Calculated properties

Calculations on Sc$_{3}$Hf$_{2}$NbN$_{6}$ (space group C2/m) with HSE06 yield an average DOS within approximately ±0.4 eV of the Fermi level of 0.255 states/eV per atom.
Calculations on the Fe$_{2}$Al (110) surface (space group I4$_{1}$/amd) (6.3 Å film) with PBEsol yield an average DOS within approximately ±0.2 eV of the Fermi level of 0.882 states/eV per atom, a DOS spin polarization near E$_{F}$ of -49.34 % and a max. atomic spin moment m$_{s}$ of 2.545 Bohr magnetons.